First-principles data

LDA on PBEsol geometries gives randomly placed P atoms on Co sites in Co (space group P63/mmc) (12.0 per 100 lattice sites, begun with parallel moments) a density of states at the Fermi level of 1.0 states/(eV atom).